Simulation summary

rev-vdW-DF2 gives AlB2-type vanadium diboride (space group P6/mmm, no. 191) a nearest-neighbor B-B distance of 1.726 Å, a shortest boron-vanadium distance of 2.293 Å and a nearest-neighbor V-V distance of 2.989 Å.

rev-vdW-DF2 predicts that ScB12 (space group Fm-3m) has a nearest-neighbor B-B distance of 1.685 Å and a shortest boron-scandium distance of 2.747 Å.

rev-vdW-DF2 gives B6O (space group R-3m) a nearest-neighbor B-B distance of 1.690 Å, a shortest boron-oxygen distance of 1.493 Å and a nearest-neighbor O-O distance of 2.978 Å.

r2SCAN gives the (11-22)[1-100] symmetric tilt grain boundary in AlB2-type TiB2 a d_min(B-B) of 1.74 Å, a minimum B-Ti internuclear distance of 2.28 Å and a d_min(Ti-Ti) of 2.66 Å.